Calculated properties

When TiO2 (titanium dioxide) (I41/amd) (anatase structure, in shear on (010) along [100], other stresses relaxed) is calculated with r²SCAN (remark: this method missed its lab check; in r2SCAN an instability sets in before the peak), the theoretical shear strength at the first true-stress peak is 20.8 GPa and the normalized ideal shear strength τ_max/G is 0.320. We ran RPBE on Ru (ruthenium) (Fm-3m) (in shear on (111) along [1-10], other stresses relaxed) (remark: the same calculation in r2SCAN missed its lab check; in r2SCAN an instability sets in before the peak) and found that its theoretical shear strength at the first true-stress peak is 23.8 GPa.